(cyclopentadienyl)tris(dimethylamido)hafnium adsorbed on bare Co(0001) slab (0.84 nm² surface unit cell) was studied in rev-vdW-DF2//r2SCAN+rVV10 (remark: this method missed its lab check on desorption; crowded by its periodic images), where its molecular adsorption energy, E(surface + molecule) − E(surface) − E(molecule) equals -1.52 eV.

Within ωB97M-V/SMD//B3LYP-D4, the second transition state in the aqueous cleavage of the Si-O bond of Si(OSiH3)(OH)2-OSiH3 (a cluster model of SiO2) by water (helped by ethylenediamine) (3 further explicit waters, etchant at 1 mol/L, associative path; at this point: Si-O breaks) is found to have a WBI(Si–O_leaving) of 0.22, a partial charge on the central Si from IAO population analysis of 1.87 e and an IAO atomic charge on the departing O atom of -1.02 e.

Within PBEsol ΔSCF on r2SCAN geometries, the C–F complex (C_O–F_O) in ordered Hf₀.₅Zr₀.₅O₂ [Pc] (polar orthorhombic phase, Hf and Zr in alternate (001) planes, charge +1, on the O site with 2 Zr at 2.04 to 2.16 Å and 1 Hf at 2.13 Å and the O site with 2 Hf at 2.04 to 2.13 Å and 1 Zr at 2.17 Å, atom: Zr with 5 O at 2.06 to 2.14 Å, 1 C at 2.15 Å and 1 F at 2.46 Å, 2.2 Å from the defect) (remark: such values missed their lab check, which had only other elements) is found to have an E_B(Zr 3d) − E_B(Zr 3d, perfect crystal) of -0.61 eV.

Within r2SCAN+SOC + Boltzmann transport with a constant mean free path, anti-NiAs-type NbN (at the r2SCAN equilibrium geometry) (remark: the same calculation in r2SCAN missed its lab check) is found to have an effective carrier density derived from the magnitude of the averaged Hall coefficient at 295 K of 1.29 ×10²² cm⁻³ and a Hall-effect mobility at 295 K per nm of carrier mean free path of 1.93 cm²/Vs.

Within PBE0-D3(BJ)//ωB97X-D3(BJ), the gas-phase dissociative electron attachment e⁻ + AlMe3(NHMe2) → AlMe3⁻ + HNMe2 (remark: not checked against measurements) is found to have a thermochemical threshold E_th(0 K) of 1.16 eV.

An O atom (neighbours Zn at 1.93 Å (which has 4 O), Zn at 1.98 Å (4 O), Zn at 2.00 Å (4 O), In at 2.11 Å (5 O); 2.29 Å from the defect) at an O vacancy (charge +2; the missing O was bonded to 1 Ga and 3 Zn; nearest metals Ga at 1.8 Å, Zn at 2.0 Å, Zn at 2.2 Å, Zn at 2.7 Å and In at 3.6 Å) in amorphous In-Ga-Zn-O (In:Ga:Zn = 2:1:2) was studied in r2SCAN ΔSCF (remark: not checked against measurements; a learned potential made the glass; without the cell's charged background, about 0.2 eV higher per unit of positive charge), where its O 1s core-level shift (CLS) from the mean O binding energy in the pristine film equals 0.35 eV.

Within LAK on r2SCAN geometries, a Zn atom (bonded to 4 O at 1.90 to 2.04 Å) (the higher in coupling of 2 such) in amorphous In-Ga-Zn-O (In:Ga:Zn = 5:1:6) (pristine structure from quench run 4) (remark: such values missed their lab check; a learned potential made the glass) is found to have a nuclear quadrupole coupling constant C_Q of ⁶⁷Zn of 23.5 MHz.

The reaction O-[C4H12NSi]* + Ru(EtCp)2 → O-Ru(EtCp)* + [C4H12NSi]EtCp (Ru(EtCp)2 = bis(ethylcyclopentadienyl)ruthenium) at a full inhibitor layer of bis(dimethylamino)dimethylsilane (bound by SiMe2(NMe2)2 + H* → SiC4H12N* + C2H7N; 1.8 per nm²), less one molecule per cell, on amorphous Al₂O₃ with 7.2 OH per 100 Å² of surface (1.11 nm² supercell, gas pressure 10 Pa) was studied in transition-state theory on HSE06-D3(BJ)//r2SCAN+rVV10 (remark: not checked against measurements; a higher saddle may lie on the way; from a constrained structure, not a true saddle; one patch of a glass that a learned potential made; the slab has a lower form; with estimated vibrations), where its log10 of the net rate per site in s⁻¹ at 150 °C, ignoring competing reactions equals -43.1, its log10 of the net rate per site in s⁻¹ at 250 °C, ignoring competing reactions equals -34.3 and its log10 of the net rate per site in s⁻¹ at 350 °C, ignoring competing reactions equals -29.0.